Compound	System	Theory	Remark	Defect level (0/-1) above EV of a-Al2O3 [eV]
oxygen vacancy with incorporated hydrogen near the interface between amorphous Al2O3 and the amorphous SiO2 beneath it	2.1 Å from interface 1 on the amorphous Al2O3 side	DFT-r2SCAN	one site in one model; a metastable level in HSE06; the defect moves or rebonds away from this site; includes a wider rearrangement of the stack; the same calculation in HSE06 missed its lab check	2.83